Calculated properties

According to PBEsol0, Sc2GaCu3O6 [C2/m, #12] (remark: doubtful: it includes the strain energy of another functional's geometry) has an E_mix (ref. ScCuO2 and GaCuO2, both R-3m) of 27.41 meV/atom.